Calculated properties

Within r²SCAN+rVV10, monoclinic (P21/c) HfO2 with Mg on 3.12% of the cation sites and Mo on 3.12% of the cation sites (stress-free, one quasi-random Hf30MgMoO64 cell) is found to have an effective coordination number (ECN) of Mg of 6.0, a mean bond length around Mg of 2.130 Å, an effective coordination number (ECN) of Hf of 6.7, a mean bond length around Hf of 2.122 Å, an effective coordination number (ECN) of Mo of 6.0 and a mean bond length around Mo of 1.960 Å.